Computed values

hybrid DFT (HSE06) run on 3C-SiC, substitutional Au impurity at the Si site (AuSi), polytype 3C, defect charge -2, total spin 1/2, point group close to Cs finished: spin population summed over all Au atoms = 0.24 electrons, spin population summed over all C atoms = 0.67 electrons, spin population summed over all Si atoms = 0.09 electrons
DD-PBE0 on HSE06 geometries run on cubic diamond (C), substitutional Au dopant (AuC), S = 1/2 center, net charge +2, symmetry ~C3v finished: spin population summed over all Au atoms = 0.16 electrons, spin population summed over all C atoms = 0.84 electrons